1. MoY₇Si₈O₂₈ (space group P1), (0 1 1) surface: r²SCAN specific surface energy 1.2 J/m2
2. W₃TaB₄ (space group Pmm2), (0 1 3) surface: r²SCAN specific surface energy 2.8 J/m2
3. Cu₅Sb₄Te₅ (space group Imm2), (1 0 0) surface: r²SCAN specific surface energy 0.2 J/m2
4. ordered W₀.₅Mo₀.₅O₃ (space group P2₁/c), (0 1 0) surface: r²SCAN specific surface energy 0.4 J/m2
5. W2O3 (space group R-3c), (10-14) surface: r2SCAN+U specific surface energy 1.8 J/m2
6. AgMg3Pd(PO4)3 (space group C2/c), (010) surface: r2SCAN+rVV10 specific surface energy 1.0 J/m2
7. SrCaBiTaO6 (space group P21), (110) surface: r²SCAN specific surface energy 0.9 J/m2
8. HfTmN₂ (space group I4₁/amd), (1 0 1) surface: r²SCAN specific surface energy 2.0 J/m2
9. low-temperature tetragonal NiLa₂O₄, (1 0 0) surface: r²SCAN specific surface energy 1.1 J/m2
10. Ga₂MnO₄ (space group Fd3̄m), (3 1 1) surface: r2SCAN+U (remark: may be polar) specific surface energy 1.5 J/m2
11. Au₅Os₉Hf₁₂ (space group Cmmm), (1 0 0) surface: r²SCAN specific surface energy 1.3 J/m2
12. Pd₃Lu₄ (space group I4/mmm), (1 1 2) surface: r2SCAN+rVV10 specific surface energy 1.4 J/m2
13. Ba2NdSbO6 (space group R-3), (10-14) surface: r²SCAN specific surface energy 1.1 J/m2
14. Be2Si2C3 (space group P42/nmc), (103) surface: r²SCAN specific surface energy 2.5 J/m2
15. Al₂CuRu (space group P4/mmm), (1 1 0) surface: r²SCAN specific surface energy 1.8 J/m2
16. PbCoMnF6 (space group R3), (11-23) surface: r²SCAN specific surface energy 0.5 J/m2
17. UZnBa₂O₆ (space group Fm3̄m), (1 1 0) surface: r²SCAN specific surface energy 0.8 J/m2
18. Co3Ni (space group P63/mmc), (20-21) surface: r²SCAN specific surface energy 2.6 J/m2
19. ReMo₅CuCa₁₇O₃₆ (space group P1), (1 1̄ 2) surface: r²SCAN specific surface energy 1.0 J/m2
20. Zr15Ag2Hg2Sb (space group R-3m), (01-15) surface: r2SCAN+rVV10 specific surface energy 1.9 J/m2
21. SnTi₃O₈ (space group P2), (1 0 1̄) surface: r²SCAN specific surface energy 1.4 J/m2
22. K₃SbO₃ (space group P2₁3), (1 0 0) surface: r2SCAN+rVV10 specific surface energy 0.5 J/m2
23. CuGe₁₂Si₁₆P₃ (space group P1), (1 0 0) surface: r²SCAN (remark: may be polar) specific surface energy 1.2 J/m2
24. InCuCo₂Hf₃Sb₂ (space group Imm2), (1 3 2) surface, no spin: r²SCAN (remark: may be polar) specific surface energy 1.9 J/m2
25. ordered Cs₀.₂₅Rb₀.₇₅CdCl₃ (space group Im3̄), (3 2 1) surface: r2SCAN+rVV10 (remark: perhaps lowered by a distortion) specific surface energy 0.4 J/m2
26. Ta₂AlO₆ (space group P4₂/mnm), (1 1 0) surface: r²SCAN specific surface energy 0.9 J/m2
27. ordered RhIn₀.₅Al₀.₅ (space group P4/mmm), (1 0 2) surface: r2SCAN+rVV10 specific surface energy 1.9 J/m2
28. In₂Ba₂O₅ (space group I4₁22), (0 0 1) surface: r²SCAN specific surface energy 0.8 J/m2
29. Sc₂Y (space group P6/mmm), (101̄1) surface: r²SCAN specific surface energy 1.1 J/m2
30. Bi₄InMg₅ (space group P3̄m1), (011̄2) surface: r2SCAN+rVV10 specific surface energy 0.5 J/m2
31. Y₃Ge₈ (space group Immm), (0 1 7) surface: r²SCAN specific surface energy 0.8 J/m2
32. Zn₅Zr (space group F4̄3m), (1 1 1) surface: r²SCAN specific surface energy 0.7 J/m2